Simulation summary

LDA + Landauer transport run on Mn substituting for Mo at the (112)[1-10] symmetric tilt grain boundary in C11b MoSi2, 1.22 solute atoms per nm² (remark: the same calculation in r2SCAN missed its lab check on pure metals' clean boundaries; the functionals differ widely on the added resistance; what a magnetic solute adds depends strongly on the functional; the functionals differ on the solute's moment; may not be converged; sensitive to the cell, as the crystal has few channels; its magnetic state is unsure) finished: specific resistance added to the clean boundary's = 1.1 fΩ m², specific resistance = 14.8 fΩ m², mean electron reflection probability = 68.3 %, Landauer conductance per area = 0.04602 ×10¹⁵ S/m²
r²SCAN + Landauer transport run on P at the (11-21)[1-100] symmetric tilt grain boundary in hcp Ru, Ru-site substitution, solute areal density 2.39 nm⁻² (remark: this method missed its lab check on pure metals' clean boundaries; may not be converged) finished: specific resistance added to the clean boundary's = 0.216 fΩ m², specific resistance = 0.612 fΩ m², mean electron reflection probability = 49.0 %, Landauer conductance per area = 0.7998 ×10¹⁵ S/m²
LAK + Landauer transport run on Cl at the Σ7 (111) twist grain boundary in fcc Cu, substituting for Cu, 2.58 solute atoms per nm² (remark: the same calculation in r2SCAN missed its lab check on pure metals' clean boundaries; the solute changed the boundary's structure; may not be converged) finished: specific resistance added to the clean boundary's = 0.346 fΩ m², specific resistance = 0.450 fΩ m², mean electron reflection probability = 33.4 %, Landauer conductance per area = 0.7419 ×10¹⁵ S/m²
LAK + Landauer transport run on S-decorated Σ11 (113)[1-10] STGB of FCC Rh, interstitially segregated, 2.78 solute atoms per square nanometre (remark: the same calculation in r2SCAN missed its lab check on pure metals' clean boundaries; may not be converged) finished: specific resistance added to the clean boundary's = 0.126 fΩ m², specific resistance = 0.312 fΩ m², mean electron reflection probability = 42.6 %, Landauer conductance per area = 1.368 ×10¹⁵ S/m²